Calculated properties

bare tungsten(110), (cyclopentadienyl)trimethoxohafnium adsorbed on a full inhibitor layer of acetic acid (bound by AcOH → C2H3O2* + ½ H2; 7.4 per nm²), in-plane cell area 1.48 nm², pressure of the gas 10 Pa
functional: transition-state theory on optB88-vdW//r2SCAN+rVV10
remark: not checked against measurements; with estimated vibrations
lg θ_eq for molecular adsorption at 250 °C, with no reactions considered: -8.5

methyl-functionalized amorphous SiO2 (model of SiOCH) with 2.8 Si-CH3/nm² and 1.4 OH/nm², H2 adsorbed on a full inhibitor layer of pivalic acid (bound by tBuCOOH + OH* → C5H9O2* + H2O; 0.7 per nm²), in-plane cell area 1.45 nm², pressure of the gas 10 Pa
functional: transition-state theory on ωB97M-V//r2SCAN+rVV10
remark: r2SCAN+rVV10 missed its lab check on layers' densities and losses; one patch of a glass that a learned potential made; the slab may have a lower form
lg θ_eq for molecular adsorption at 250 °C, with no reactions considered: -6.6

bare ruthenium(0001), (1-ethyl-1,4-cyclohexadiene)(ethylbenzene)ruthenium adsorbed on a full inhibitor layer of aniline (bound by aniline → C6H6N* + ½ H2; 1.9 per nm²), in-plane cell area 1.57 nm², pressure of the gas 10 Pa
functional: transition-state theory on optB88-vdW//r2SCAN+rVV10
remark: not checked against measurements; with estimated vibrations
lg θ_eq for molecular adsorption at 250 °C, with no reactions considered: -4.0

Ge(100) (2×1) reconstructed surface with every dimer atom capped by one H, (dimethylamino)trimethylsilane adsorbed, in-plane cell area 1.28 nm², pressure of the gas 10 Pa
functional: transition-state theory on rev-vdW-DF2//r2SCAN+rVV10
remark: not checked against measurements
lg θ_eq for molecular adsorption at 250 °C, with no reactions considered: -9.3

a-Al2O3 with a surface OH coverage of 7.2 per nm², MoO2Br2 adsorbed on a full inhibitor layer of (dimethylamino)trimethylsilane (bound by SiMe3(NMe2) + H* → SiC3H9* + C2H7N; 2.7 per nm²), less one molecule per cell,, in-plane cell area 1.11 nm², pressure of the gas 10 Pa
functional: transition-state theory on ωB97M-V//r2SCAN+rVV10
remark: not checked against measurements; one patch of a glass that a learned potential made; the slab has a lower form; with estimated vibrations
lg θ_eq for molecular adsorption at 400 °C, with no reactions considered: -2.6

bare copper(111), MoCl5 adsorbed on a full inhibitor layer of 3-hexyne (bound by hexyne → C6H9* + ½ H2; 2.7 per nm²), less one molecule per cell,, in-plane cell area 1.48 nm², pressure of the gas 10 Pa
functional: transition-state theory on optB88-vdW//r2SCAN+rVV10
remark: not checked against measurements; the inhibitors move aside, over an unknown barrier; with estimated vibrations
lg θ_eq for molecular adsorption at 400 °C, with no reactions considered: 0.0

amorphous HfO2 with 6.7 OH per nm², tetrakis(dimethylamido)hafnium adsorbed on a full inhibitor layer of ethanol (bound by EtOH + OH* → C2H5O* + H2O; 5.9 per nm²), less one molecule per cell,, 1.19 nm² cell, gas at 10 Pa
functional: transition-state theory on rev-vdW-DF2//r2SCAN+rVV10
remark: not checked against measurements; one patch of a glass that a learned potential made; with estimated vibrations
lg θ_eq for molecular adsorption at 250 °C, with no reactions considered: -9.4

bare molybdenum(110), MoCl5 adsorbed on a full inhibitor layer of N,N-dimethylaniline (bound by PhNMe2 → C8H10N* + ½ H2; 2.0 per nm²), less one molecule per cell,, in-plane cell area 1.54 nm², pressure of the gas 10 Pa
functional: transition-state theory on optB88-vdW//r2SCAN+rVV10
remark: not checked against measurements; with estimated vibrations
lg θ_eq for molecular adsorption at 400 °C, with no reactions considered: 0.0

Cu2O(100) with 5.6 bridging OH per nm² (a model of copper's native oxide), TiCl4 adsorbed, 1.43 nm² cell, gas at 10 Pa
functional: transition-state theory on HSE06-D3(BJ)//r2SCAN+rVV10
remark: not checked against measurements; includes a rearrangement of the surface
lg θ_eq for molecular adsorption at 250 °C, with no reactions considered: -1.3

bare TiN(100), MoO2Cl2 adsorbed on a full inhibitor layer of benzotriazole (bound by benzotriazole → C6H4N3* + ½ H2; 5.0 per nm²), 1.78 nm² cell, gas at 10 Pa
functional: transition-state theory on rev-vdW-DF2//r2SCAN+rVV10
remark: not checked against measurements; its electronic state is in doubt; with estimated vibrations
lg θ_eq for molecular adsorption at 400 °C, with no reactions considered: -10.3

hydroxylated monoclinic ZrO2(-111) with 4.5 bridging OH nm⁻², bis(cyclopentadienyl)dihydridomolybdenum adsorbed, in-plane cell area 1.33 nm², pressure of the gas 10 Pa
functional: transition-state theory on rev-vdW-DF2//r2SCAN+rVV10
remark: not checked against measurements; includes a rearrangement of the surface
lg θ_eq for molecular adsorption at 250 °C, with no reactions considered: -6.0

amorphous Si3N4, surface groups: 4.3 NH2/nm² + 4.3 NH/nm², bis(ethylcyclopentadienyl)ruthenium adsorbed on a full inhibitor layer of pivalic acid (bound by tBuCOOH + NH2* → C5H9O2* + NH3; 3.4 per nm²), in-plane cell area 1.16 nm², pressure of the gas 10 Pa
functional: transition-state theory on rev-vdW-DF2//r2SCAN+rVV10
remark: not checked against measurements; one patch of a glass that a learned potential made; the slab has a lower form; with estimated vibrations
lg θ_eq for molecular adsorption at 250 °C, with no reactions considered: -9.6